First-principles data

[WC] K2AuAs (space group Cmcm): mean electron effective mass = 0.30 m_e
[PBEsol+DMFT] L21 VRu2Si, at 7.5 GPa (remark: not the ground state): computed band gap = 0.00 eV
[HSE06] ordered Sn0.125Ge0.25Si0.625 (space group I-42m): lowest optical phonon at the zone centre (negative if imaginary) = 98.15 cm⁻¹
[HSE06+D3(BJ)] AsSI (space group C2/m): mean electron effective mass = 0.22 m_e
[PBEsol] Ti4SiC2S (space group P-6m2): bulk modulus = 184 GPa
[HISS] ordered Hg0.8Zn0.2S (space group R3m): computed band gap = 1.09 eV
[r2SCAN] Ga3Al2BAs6 (space group P3m1), +0.8% equibiaxial strain in (0001) (remark: without LO-TO splitting): highest zone-center phonon frequency = 635 cm-1
[r2SCAN] Ba2CdB2O6 (space group C2/m), uniaxially strained by +1% along [010]: lowest optical phonon at the zone centre (negative if imaginary) = 83.35 cm⁻¹, mean electronic relative permittivity = 3.367, long-wavelength refractive index (mean over directions) = 1.835
[PBEsol] CdHg4SeTe4 (space group R3m), +3% equibiaxial strain in (11-20): lowest optical phonon at the zone centre (negative if imaginary) = 17.98 cm⁻¹
[PBEsol] Ta2Ti2GeSi (space group P4mm): bulk modulus = 183 GPa
[r2SCAN] TaAu (space group P4/nmm), +2.4% uniaxial deformation along [100], cell otherwise fixed: lowest optical phonon at the zone centre (negative if imaginary) = 36.49 cm⁻¹
[PET-MAD-S 1.6 (machine-learned potential)] CdHg3SeS2Te (space group Cm): formation energy = -0.34 eV/atom